compound & space group & case & theory & remark & result \\
\hline
amorphous Ta$_{2}$O$_{5}$ film surface with an areal OH density of 4.7/nm² & - & HfCl4 adsorbed on a full inhibitor layer of butylphosphonic acid (bound by BuPO3H2 + OH* → PC4H10O3* + H2O; 4.7 per nm²), less one molecule per cell,, at a gas pressure of 10 Pa, in a 1.27 nm² simulation cell & transition-state theory on ωB97M-V//r2SCAN+rVV10 & not checked against measurements; one patch of a glass that a learned potential made; the reference layer relaxed to a lower form; the slab has a lower form; with estimated vibrations & base-10 logarithm of the equilibrium fractional coverage of the intact adsorbate at 250 °C, without reactions 0.0 \\
amorphous InGaZnO4 & - & H atom (of a hydroxyl; nearest O at 0.978 and 2.25 Å; its O has Ga at 1.93 Å (which has 4 O), Ga at 1.95 Å (5 O)) at interstitial H (charge +1; as a hydroxyl; nearest metals Ga at 2.4 Å, Ga at 2.5 Å, Zn at 2.7 Å, Ga at 3.0 Å and Ga at 3.1 Å) & LAK on r2SCAN geometries & such values missed their lab check, which had only other elements; a learned potential made the glass & nuclear quadrupole coupling constant C_Q of ²H 0.260 MHz; electric field gradient asymmetry parameter 0.09 \\
Mo(110)-(2×1)-O (θ = 1/2, 3-fold hollow sites) & - & C atom (bonded to O and Ru, and to 3 Mo of the surface) of intact adsorbed RuCpEt(CO)2, surface coverage 0.89 nm⁻² & r2SCAN on r2SCAN+rVV10 geometries & - & Bader atomic charge q(C) in the electronic ground state 0.21 e; q$_{Bader}$(C) with the core hole (hole charge included) -0.42 e; Bader electrons gained by the adsorbate upon core-hole creation (overestimates the charge transfer) 1.01 \\
amorphous Si$_{3}$N$_{4}$, surface groups: 4.3 NH$_{2}$/nm² + 4.3 NH/nm² & - & inhibitor layer of ethanethiol (bound by EtSH + NH2* → C2H5S* + NH3), 1.16 nm² surface unit cell & rev-vdW-DF2//r2SCAN+rVV10 & r2SCAN+rVV10 missed its lab check on layers' densities and losses; one patch of a glass that a learned potential made; the slab has a lower form; this layer may not form & differential reaction energy per molecule between coverages of 0 and 0.9 nm⁻² -0.34 eV; differential reaction energy per molecule between coverages of 0.9 and 1.7 nm⁻² -0.20 eV; differential reaction energy per molecule between coverages of 1.7 and 2.6 nm⁻² -0.20 eV; differential reaction energy per molecule between coverages of 2.6 and 3.4 nm⁻² -0.13 eV; differential reaction energy per molecule between coverages of 3.4 and 4.3 nm⁻² 0.46 eV \\
carbon interstitial (C_i) in the vicinity of the SiO$_{2}$–4H-SiC(11$\bar{2}$0) interface & - & 0.8 Å into the amorphous SiO2 from interface 1, bonded to 1 C + 1 O at charge +2, bonded to 1 C + 1 O + 1 Si at charge 0, Fermi level at the VBM of 4H-SiC, against graphite & DFT (r2SCAN) & one site in one model; not checked against measurements & E$_{form}$(q = +2) -0.74 eV; E$_{form}$(q = +1) 0.84 eV; E$_{form}$(q = 0) 1.12 eV \\
wurtzite-structure ZnO with 8.33% of its cation sites occupied by Be & - & stress-free, single Zn$_{44}$Be$_{4}$O$_{48}$ special quasirandom structure, collective polarization reversal through the hexagonal-BN-like intermediate & r2SCAN+rVV10 & this method missed its lab check; real films switch at far lower fields & E$_{c}$ (intrinsic, max. path slope, forward) 21.3 MV/cm; intrinsic coercive field for backward switching, from the steepest slope of the energy path 21.3 MV/cm \\
initially clean Ru(0001) after adsorption of 4.0 O atoms per nm² & - & removal of one surface atom as RuO3(g), surface unit cell of 0.76 nm² & RPBE//r2SCAN+rVV10 & not checked against measurements; an upper bound & removal energy at the easiest site found, with any ligands taken from the surface 7.72 eV \\
aqueous conversion of [Hf(C2O4)(OH)3(H2O)]⁻ (distorted octahedral, singlet, ligand bound by 2 carboxyl O) to [Hf(C2O4)(OH)3(H2O)2]⁻ (pentagonal bipyramidal, singlet, ligand bound by 2 carboxyl O) & - & balanced by liquid water; ligand, in any protonation state: oxalate & PBE0-D3(BJ)/SMD//B3LYP-D4 with no outer waters & not checked against measurements & standard-state Gibbs free energy change (25 °C) 29.4 kJ mol⁻¹ \\
2H-MoS2 & P63/mmc & Mn on Mo's site & hybrid DFT (HSE06) & this method missed its lab check & maximum stable charge state, q$_{max}$ 1 e \\
gas-phase ion-pair formation e⁻ + SnMe2Br → SnMeBr⁺ + CH3⁻ + e⁻ & - & - & CCSD(T)//ωB97X-D3(BJ) & not checked against measurements & minimum energy thermochemically required for the reaction at 0 K 9.78 eV \\
reaction N(CH3)2* + NH3* → HN(CH3)2* + NH2* on N-terminated ε-TaN(10-11) & - & - & harmonic transition-state theory on r2SCAN+rVV10//rev-vdW-DF2 & the same calculation in rev-vdW-DF2 missed its lab check on barriers & 200 °C forward rate constant per site at unit coverages, log10(k/s⁻¹) 0.9; 300 °C forward rate constant per site at unit coverages, log10(k/s⁻¹) 2.9; 400 °C forward rate constant per site at unit coverages, log10(k/s⁻¹) 4.2; log10 of the reverse rate constant in s⁻¹ at 300 °C, per site at unit coverages 0.6 \\
a-In-Ga-Zn-O (In:Ga:Zn = 10:1:1) containing an O_i defect & - & site average & HSE06 (relaxed in HSE06) & a learned potential made the glass; not checked against measurements, and a related check on crystals missed & (0/-) charge transition level below the CBM 0.28 eV; (-/2-) charge transition level below the CBM 0.93 eV; (0/2-) charge transition level above the VBM 1.52 eV; (0/-) charge transition level above the VBM 1.85 eV; (-/2-) charge transition level above the VBM 1.22 eV \\
(101)-oriented α-cristobalite SiO$_{2}$ with surface concentrations of 2.4 × 10¹⁴ OSi(CH3)3/cm² and 2.4 × 10¹⁴ OH/cm² & - & surface Si atom (bonded to O and 2 C, and to O of the adsorbate; 1.2 Å below the adsorbate-free surface's top heavy atom) beside reacted O2 (turned into CH3O2 (with CH3 from the slab, on Si)), surface coverage 0.61 nm⁻² & r2SCAN+rVV10 & one of several forms of this termination; other products may be lower & bonded Si–O distance 1.63 Å; bonded Si–C distance 1.85 Å; Si–O(ads) bond length 1.68 Å \\
RuAl & Pm$\bar{3}$m & freestanding (111) thin film (t = 0.43 nm), conduction along [1$\bar{2}$1] at 300 K, 5 layers of atoms, each face ending in aluminum & PBEsol + non-self-consistent spin-orbit coupling on rescaled r2SCAN geometries & not checked against measurements; functionals differ widely on its moments & G$_{ball}$/W 3.92 G₀/nm; ballistic conductance per unit cross-sectional area 0.707 ×10¹⁵ S/m²; ballistic conductance per unit area normalised by its bulk value 0.527; (σ/τ)/(σ/τ)_bulk at equal constant τ 0.329 \\
the gas-phase reaction SnCl3(NEtMe) → SnCl3(NHMe) + C2H4 & - & - & ωB97M(2)//PBE0-D3(BJ) & not checked against measurements & reaction enthalpy at 298 K 85.2 kJ mol⁻¹ \\
gaseous LuCl2 & - & name: lutetium dichloride & binary-encounter-Bethe (BEB) theory on Hartree-Fock orbitals with an ωB97M-V threshold & not checked against measurements; Hartree-Fock's electronic state may differ from DFT's & σ$_{max}$ (total electron-impact ionization) 10.5 Å²; electron energy at which the ionization cross section peaks 69 eV \\
amorphous InGaO_x (In/Ga = 1/1) & - & In atom (bonded to 5 O; 2.94 Å from the defect) at interstitial H (charge -1; as a hydroxyl; nearest metals Ga at 2.4 Å, Ga at 2.4 Å, Ga at 2.6 Å, In at 2.9 Å and In at 3.1 Å) & DFT (r2SCAN) & not checked against measurements; a learned potential made the glass; it may ionize in a larger cell; metals trap two of the electrons, and in HSE06 such forms are almost never as stable as charge +1; includes a lasting rearrangement of the glass; without the cell's charged background, about 0.2 eV higher per unit of positive charge; with the core hole its sign may differ & initial-state In 1s binding energy relative to the average for indium in the defect-free film 0.41 eV; initial-state In 1s core-level binding energy shift relative to the same atom in the defect-free structure 0.22 eV \\
Si3Ge (P-4m2) with As on 4.17% of the Si sites (1.5×10²¹ cm⁻³) & - & ordered alloy, periodic array of neutral dopants, site beside 2 Si and 2 Ge, at the undoped r2SCAN lattice, site symmetry mm2, no spin-orbit coupling & TASK on r2SCAN geometries & not checked against measurements; another form is close in energy, and other methods may prefer it; the sampled k-points may miss some valleys & ε$_{F}$ − ε$_{c}$ 0.554 eV \\
loss of one Br atom from adsorbed SiBrN(CH$_{3}$)$_{2}$ to the surface, forming SiN(CH$_{3}$)$_{2}$* and Br*, on Si-terminated MoSi$_{2}$(112) in the tetragonal phase & - & - & harmonic transition-state theory on RPBE//rev-vdW-DF2 & - & log10 k$_{f}$(200 °C) in s⁻¹ 9.9; log10 k$_{f}$(300 °C) in s⁻¹ 10.3; log10 k$_{f}$(400 °C) in s⁻¹ 10.7; log10 of the reverse rate constant in s⁻¹ at 300 °C, per site at unit coverages 7.8 \\
3C-SiC & F-43m & P on Si's site next to a vacancy of C, in its lowest form at each charge & DFT (r2SCAN) & not checked against measurements & V$_{rel}$ (q = +2, E$_{F}$ = VBM) -1.1 Å^3; relaxation volume for q = +2, E$_{F}$ at the CBM -2.0 Å^3; formation energy shift per percent of tensile biaxial (001) strain, q = +2, at E$_{F}$ = E$_{V}$ 22 meV/%; strain derivative of the defect formation energy for uniaxial stress along [110] (tensile strain positive), charge state +2, E$_{F}$ at the VBM, minimum over defect orientations -33 meV/%; maximum strain derivative of the defect formation energy over orientations, uniaxial tension along [110], charge state +2, Fermi level at the VBM 56 meV/% \\
NH$_{3}$/Ge(100)-(2×1)-Cl (one Cl bonded to each dimer atom) & - & undissociated, 0.78 molecules/nm² & RPA@PBEsol//r2SCAN+rVV10 & not checked against measurements & adsorption energy E$_{ads}$ (negative = exothermic) -0.30 eV \\
β-ZrF4(-111) & - & reaction Zr* + F* + H(Me2amd)(g) → Zr(Me2amd)* + HF(g) (Me2amd = N,N'-dimethylacetamidinate) at a top Zr atom (originally bonded to 6 F), 1.80 nm² cell & ωB97M-V//r2SCAN+rVV10 & not checked against measurements & reaction energy of the ligand's uptake -0.21 eV \\
scandium-doped ZrO$_{2}$, monoclinic P21/c polymorph, 6.25% cation-site substitution, 1.56% of O sites vacant as compensation & - & in-plane lattice fixed to the polar phase's (111) plane at +3% biaxial strain, most stable orientation of this phase, one Zr$_{30}$Sc$_{2}$O$_{63}$ special quasirandom structure & r2SCAN+rVV10 & not checked against measurements & average clamped static dielectric constant 21.0; static ε$_{zz}$ at fixed strain, z along the film normal, the long axis at about 55° and the twofold axis at about 55° to z, and z within the obtuse angle 21.3; average high-frequency dielectric constant ε$_{∞}$ 4.95; smallest principal value of ε$_{r}$^S (static) 17.7; middle eigenvalue of the static dielectric tensor at fixed strain 21.9; highest principal static relative permittivity at constant strain 23.5 \\
singly charged N$_{2}$H$_{5}$ cation in the aqueous phase & - & singlet, protonated at amine N; ligand, in any protonation state: hydrazine & B3LYP-D4/C-PCM with 12 explicit outer waters & - & average number of solute–outer water hydrogen bonds with the solute as donor 4; mean number of HOH···solute hydrogen bonds from the outer waters 1 \\